DFT results

We ran HSE on a (010)-oriented film of Co2 Ge3 (around 10 angstroms thick, outermost germanium swapped out for silicon) and found that its work function φ is 4.71 eV.

We ran GGA-PBEsol on a (110) slab of tetragonal Ge1 O4 V1 (I4$_1$md, no. 109) (t$_{film}$ = 6.6 Å) and found that its work function φ is 5.58 eV.

When a (100) slab of monoclinic Co3 Fe2 Ni4 (C2/m, no. 12) (t$_{film}$ = 10.0 Å) is calculated with TM, the work function φ is 4.48 eV.

We ran HSE12 on a (11$\bar{2}$0) slab of rhombohedral Ca2 Ga2 Sr1 Zn2 (R$\bar{3}$m, no. 166) (t$_{film}$ = 9.0 Å) and found that its work function φ is 3.33 eV.